Calculated properties

## KFeVO₄ (Cmcm)
r²SCAN results
magnetization M: 0.00 μB/atom